DFT results

Compound & System & Theory & Remark & Result \\
\hline
CO on amorphous SiO2 with 2.1 trimethylsiloxy (OSiMe3) and 2.1 OH groups per nm² & coverage 0.69 per nm², intact & rev-vdW-DF2//r²SCAN+rVV10 & not checked against measurements; one small patch, and a learned potential made the glass; the surface is metastable, as it has a lower form; at best metastable, as a reacted form is lower in r2SCAN+rVV10 & adsorbate binding energy Eb (more negative = stronger binding) -0.17 eV \\
PH3/Si(111):H, with each top-layer Si bonded to a single H & coverage 0.87 per nm², intact & RPA+rSE@PBEsol//r²SCAN+rVV10 & not checked against measurements & adsorbate binding energy Eb (more negative = stronger binding) -0.13 eV \\
1-methoxy-2-methyl-2-propanol adsorbed on hydroxylated α-Al2O3(0001), with 15.3 bridging OH per nm² & coverage 0.73 per nm², intact & RPBE-D3//r²SCAN+rVV10 & not checked against measurements & adsorbate binding energy Eb (more negative = stronger binding) -0.99 eV \\
MoCl5 adsorbed on Mo(111) & - & r²SCAN+rVV10//rev-vdW-DF2 & the same calculation in rev-vdW-DF2 missed its lab check; some starts fell apart, so it may be short-lived & adsorption energy ΔE_ads (exothermic negative) -7.53 eV; formation energy with Mo(s), HCl(g) and H2(g) as reference states -8.30 eV \\
acetic acid adsorbed on aminated monoclinic HfO2(001), with 3.8 bridging NH2 and 3.8 bridging OH per nm² & coverage 0.95 per nm², intact & ωB97M-V//r²SCAN+rVV10 & not checked against measurements; the surface is metastable, as it has a lower form; at best metastable, as a reacted form is lower in r2SCAN+rVV10; a bond of the surface opens & adsorbate binding energy Eb (more negative = stronger binding) -1.26 eV \\